Q: What does hybrid DFT (HSE06) give for a Ge dangling bond (backed by two Si and one Ge) with added OH near the interface of SiO2 on relaxed Si0.25Ge0.75(001) (0.9 Å into the Si0.25Ge0.75 from interface 1) (remark: one site in one model; shallow levels aren't counted; a lower structure may be missing)?
A: The defect charge q stable over the whole Si0.25Ge0.75 bandgap is 0.00 e.